Calculated properties

Q: What does r2SCAN+rVV10 give for a surface Si atom (bonded to 4 Ni and Si, and to C of the adsorbate; 0.1 Å above the adsorbate-free surface's top heavy atom) beside intact adsorbed CO2 on clean NiSi(010) surface (indexed in Pnma with b as the shortest axis) (adsorbed at a surface density of 0.89 × 10¹⁴ per cm²) (remark: the thin slab distorts; the surface is metastable, as it has a lower form)?
A: The minimum bond distance r_min(Si–Ni) is 2.26 angstrom, the largest bonded Si–Ni distance is 2.44 angstrom, the bonded Si–Si distance is 2.54 angstrom and the substrate–adsorbate bond distance d(Si–C) is 1.97 angstrom.

Q: What does ωB97M-V/SMD//B3LYP-D4 give for transition state 2 of the aqueous-phase Si(OH)2F-OSi(OH)3 + HCl reaction (Si–O scission, cluster model of SiO2) (3 further explicit waters, etchant at 1 mol/L, its parts already together, associative path; at this point: Si-O breaks)?
A: The Wiberg bond index of the Si–O bond to the leaving group is 0.23, the intrinsic atomic orbital partial charge on the central silicon atom is 1.81 e and the partial charge on the leaving oxygen from intrinsic atomic orbital analysis is -0.88 e.

Q: What does r²SCAN give for an O atom (bonded to 1 In, 1 Ga and 1 Zn at 1.86 to 2.05 Å) in amorphous InGaZnO4 of low density (5.53 g/cm³) (defect-free, quenched sample 3) (remark: such values missed their lab check; a learned potential made the glass)?
A: The ¹⁷O QCC (C_Q) is 4.85 MHz and the η (EFG) is 0.62.

Task: estimate the optB88-vdW//rev-vdW-DF2 result for the reaction Ti(N(CH3)2)2(NH3)Cl* → Ti(N(CH3)2)2Cl* + NH3* on N/Ti-terminated TiN(100) (remark: this method puts whole depositions too far uphill).
Answer: reaction energy with each species adsorbed separately 0.03 eV

Q: What does HSE give for a Sc_Ga center in β-Ga2O3 (most stable configuration of each charge state) (remark: not checked against measurements)?
A: The algebraically smallest eigenvalue of Pij, the elastic dipole tensor, in the 0 charge state (positive if the crystal expands) is 6.1 eV, the median of the three elastic dipole tensor eigenvalues for the defect with charge 0 (positive when the crystal tends to expand) is 7.1 eV and the largest principal value of the elastic dipole tensor in charge state 0 (positive for lattice expansion) is 7.6 eV.

Task: estimate the GGA-PBEsol result for a Ru_Al center in Al1 As1 (charge state +1).
Answer: Ru self-force constant (same in all directions) 16.3 eV/Å²

Q: What does HSE give for a Cd_Sn center in cassiterite (SnO2)?
A: The free-to-bound emission linewidth at room temperature (electron capture in charge state -1) is 0.53 eV.

Task: estimate the PBE0-D3(BJ)//ωB97X-D3(BJ) result for the gas-phase dissociative ionization e⁻ + tBuOH → OtBu⁺ (rearranged) + H + 2 e⁻ (parent molecule: tert-butanol).
Answer: minimum energy thermochemically required for the reaction at 0 K 10.20 eV

Task: estimate the r2SCAN with a full core hole result for an O atom (neighbours Ga at 1.85 Å (which has 4 O), Ga at 1.85 Å (4 O), Zn at 2.02 Å (3 O); 3.46 Å from the defect) at an O vacancy (charge 0; the missing O was bonded to 1 Ga and 2 Zn; nearest metals Ga at 1.5 Å, Zn at 1.6 Å, Zn at 2.6 Å, Ga at 2.9 Å and Zn at 3.7 Å) in non-crystalline In–Ga–Zn oxide with [In]:[Ga]:[Zn] = 1:3:6 (smeared by 1 eV, energy axis anchored to the peak position measured for ZnO) (remark: not checked against measurements; a learned potential made the glass; includes a lasting rearrangement of the glass).
Answer: O K-edge absorption cross section at the 1st of 4 peaks 0.86 Mb, O K-edge absorption cross section at the 2nd of 4 peaks 1.13 Mb, oxygen K-edge X-ray absorption cross section at peak 3 of 4 0.42 Mb and O K-edge XAS intensity at the top of peak 4 of 4 (as a cross section) 0.38 Mb

Q: What does transition-state theory on HSE06-D3(BJ)//r2SCAN+rVV10 give for the reaction Si-H* + Ru(EtCp)2 → Si-Ru(EtCp)* + EtCpH (Ru(EtCp)2 = bis(ethylcyclopentadienyl)ruthenium) at a full inhibitor layer of (dimethylamino)trimethylsilane (bound by SiMe3(NMe2) + H* → SiC3H9* + C2H7N; 3.4 per nm²) on (2×1)-reconstructed Si(100) with each dimer capped by one OH and one H (OH groups all on the same side of the row) (1.18 nm² surface unit cell, gas-phase pressure of 10 Pa) (remark: not checked against measurements; crowded by its periodic images; from a constrained structure, not a true saddle; with estimated vibrations)?
A: The log10(k/s⁻¹) from the adsorbed state at 250 °C is -63.7.

Task: estimate the HSE06-D3(BJ)//r2SCAN+rVV10 result for the etch step (*N)2SiF2 + H2O(g) → (*N)SiF2(OH) + *NH (H2O breaking the Si-N back bond; once the site has reacted with 1 HF) on amorphous Si3N4 with NH2 and NH surface densities of 4.3 and 4.3 nm⁻² (at the Si atom initially bonded to two F (1.59, 1.60 Å) and two N (1.72, 1.73 Å), 1.72 Å bond cleaved, 1.16 nm² surface cell) (remark: one patch of a glass that a learned potential made; one site of one small amorphous model; the surface is metastable, as it has a lower form).
Answer: calculated E_gap (thin slab, incl. surface states, before reaction) 4.62 eV, E_HOMO (slab, before reaction, vs. vacuum) -5.64 eV and lowest unoccupied level of the slab relative to the vacuum level before reaction -1.02 eV

Q: What does r²SCAN give for an O atom (bonded to 1 In and 3 Zn at 2.00 to 2.18 Å) in amorphous In-Zn-O with In:Zn = 1:5 (melt-quench model no. 1, without defects) (remark: such values missed their lab check; a learned potential made the glass)?
A: The ¹⁷O QCC (C_Q) is 5.83 MHz and the η (EFG) is 0.44.

Task: estimate the transition-state theory on rev-vdW-DF2//r2SCAN+rVV10 result for the reaction Ru(PhEt)(Et-chd) → Ru(PhEt)* + Et-chd* (Ru(PhEt)(Et-chd) = (1-ethyl-1,4-cyclohexadiene)(ethylbenzene)ruthenium) at a full inhibitor layer of pyridine (bound by pyridine → pyridine*; 2.5 per nm²), less one molecule per cell, on bare Ru(0001) (1.57 nm² cell, gas at 10 Pa) (remark: not checked against measurements; from a constrained structure, not a true saddle; the top may be a constrained point on the way into the layer; with estimated vibrations).
Answer: Arrhenius activation energy for reaction from the adsorbed state (250 °C) 0.62 eV, log10(k/s⁻¹) from the adsorbed state at 250 °C 7.1, log10 of the backward rate constant (s⁻¹) at 250 °C -1.5 and log10 of the reaction probability per impingement at T = 250 °C 0.0

Q: What does CCSD(T)//ωB97X-D3(BJ) give for the gas-phase dissociation Se(tBu)Cl → SeCl + tBu (remark: not checked against measurements)?
A: The bond cleavage energy at 0 K is 2.61 eV.

Q: What does HSE06 on r2SCAN+rVV10 geometries give for layered hexagonal (held flat) AlN with B on 8.33% of the cation sites (clamped to the wurtzite phase's (0001) plane at 0% biaxial strain, one quasi-random Al44B4N48 cell) (remark: not checked against measurements)?
A: The valence band offset (this phase's VBM minus the wurtzite film's, aligned on the anions) is 1.05 eV and the CBM relative to the wurtzite film's CBM (anion-aligned) is 0.26 eV.

Task: estimate the r²SCAN result for a W_Zr center in polar orthorhombic ZrO2.
Answer: Q_Bader(W), q = +2 3.15 e, Q_Bader(W), q = +1 2.84 e, Q_Bader(W), q = 0 2.47 e, Q_Bader(W), q = -1 2.07 e, Q_Bader(W), q = -3 1.37 e and Q_Bader(W), q = -4 1.13 e